First-principles data

crystal	symmetry	system	functional	Seebeck coefficient (1e+18 cm⁻³ doping, 300 K) [μV/K]	Seebeck coefficient (1e+19 cm⁻³ doping, 300 K) [μV/K]	Seebeck coefficient (1e+20 cm⁻³ doping, 300 K) [μV/K]	Seebeck coefficient (1e+21 cm⁻³ doping, 300 K) [μV/K]
LaAlTeO6	P-31c	electrons	r²SCAN+SOC	-452	-259	-101	-25
double perovskite Ba₂DySbO₆	-	holes	hybrid DFT (HSE06)	745	547	350	162